First-principles data

Compound  Symmetry  Method  Result
tetragonal Ag2HgGeS4  I-42m, #121  HSE06 hybrid DFT  ion-clamped dielectric constant 6.59; refractive index 2.57; double refraction 0.042; sub-bandgap reflectance 0.193; high-frequency polarizability α∞ 28.8 Å³ per formula unit
tetragonal Zn2NF  I-42d, #122  r2SCAN meta-GGA  ion-clamped dielectric constant 4.58; ionic dielectric constant 10.9; refractive index 2.14; double refraction 0.014; sub-bandgap reflectance 0.132; high-frequency polarizability α∞ 6.85 Å³ per formula unit
monoclinic Rb2Se2O7  C2/c, #15  r2SCAN meta-GGA  ion-clamped dielectric constant 2.46; ionic dielectric constant 3.33; refractive index 1.57; double refraction 0.060; sub-bandgap reflectance 0.049; high-frequency polarizability α∞ 15.7 Å³ per formula unit
BiMnSe2Br  Pnma  r2SCAN+rVV10 and PBEsol+U  ion-clamped dielectric constant 10.2; ionic dielectric constant 16.3; refractive index 3.19; double refraction 0.454; sub-bandgap reflectance 0.273; high-frequency polarizability α∞ 22.9 Å³ per formula unit